DFT results

CsH2BrF8 (C2/m, #12) by r2SCAN -> absolute value of the nuclear quadrupole coupling constant of hydrogen 0.248 MHz, maximum hydrogen nuclear quadrupole resonance (NQR) frequency 0.186 MHz, bromine electric field gradient (V_zz) 2.01 ×10²¹ V/m², η of the EFG at Br 0.08, absolute value of the nuclear quadrupole coupling constant of bromine 15.0 MHz, maximum bromine nuclear quadrupole resonance (NQR) frequency 7.49 MHz
Zr3AuAl3Si2 (P-62m, #189) by r2SCAN -> E_form -0.67 eV per atom
La5MgIr3O16 (P-1) by r2SCAN -> hole effective mass at 15° from the b axis 4.6 m_0, effective hole mass along a direction 13° from the a axis 6.1 m_0, effective mass of holes at 3° to the ab-plane normal 40 m_0
La5Sc4Ga4 (I4/m, #87) by r2SCAN -> magnetisation μ_0M 0.19 T, Fermi-level spin polarization 46 %
Pt2SnSe6 (C2/m, #12) by r2SCAN+rVV10 -> G-modulus 24.1 GPa, Young's modulus E 60.7 GPa, ν 0.26, density 7.73 g/cm3, modulus of hydrostatic compression 31.9 GPa, universal anisotropy index A^U 3.9
Cs6H2BrF3 (C2/m, #12) by r2SCAN+rVV10 -> volume 31.4 Å^3/atom
Y3PdAl3Si2 (P-62m, #189) by r2SCAN -> yttrium electric field gradient (V_zz) -1.43 ×10²¹ V/m², η of the EFG at Y 0.36, palladium electric field gradient (V_zz) 0.52 ×10²¹ V/m², η of the EFG at Pd 0.00, absolute value of the nuclear quadrupole coupling constant of palladium 8.37 MHz, maximum palladium nuclear quadrupole resonance (NQR) frequency 2.51 MHz
MnRuIr4 (Pmmm) by r2SCAN -> log-log slope of magnetic moment versus volume 1.33, modulus of hydrostatic compression 306 GPa
La5CuAg4 (P4/mmm) by r2SCAN -> ε_2^inter(3 eV) 7.3, ε_2^inter(5 eV) 5.1
PdPtAgAu (R3m, #160) by r2SCAN -> ε_2^inter(0.5 eV) 63, ε_2^inter(0.75 eV) 60, ε_2^inter(1 eV) 46, ε_2^inter(1.25 eV) 34, ε_2^inter(1.5 eV) 27, ε_2^inter(2 eV) 16
La5Sn2 (C2/c, #15) by r2SCAN -> ρλ product along the least favorable axis 37.0 ×10⁻¹⁶ Ω m²
Pd7Cu4Sn (P-3m1) by r2SCAN -> free-carrier plasma energy without interband screening 5.22 eV, smallest eigenvalue of the unscreened plasma frequency tensor 5.02 eV, quasi-static Q_LSPR (−ε_1/ε_2) at 633 nm 0.62, α_s (opaque sample) 33 %, VLT (10 nm film) 30 %, spectral width of the indefinite-permittivity range 0.00 eV
Sr2Pt3Ga4Sn (P-4m2, #115) by r2SCAN -> optical absorption per unit volume of a small spherical particle in water between 400 and 700 nm 23 μm²/μm³, optical absorption per unit volume of a small spherical particle in water between 700 and 1350 nm 5.6 μm²/μm³
ordered Cs0.5Rb0.5Li2Sb (Pmm2, #25) by r2SCAN + SOC -> valence-band spin splitting 0.00 meV, CB spin splitting 0.00 meV, conduction-band spin-splitting coefficient α 0.09 eV Å
1T-palladium diselenide (P-3m1, #164) by r2SCAN+rVV10 -> reflectivity (450 nm) 70 %, reflectivity (550 nm) 71 %, reflectivity (633 nm) 66 %, reflectivity (650 nm) 66 %
MgNi2O4 (I4_1/amd, #141) by r2SCAN+U -> effective mass of electrons 1.30 m_0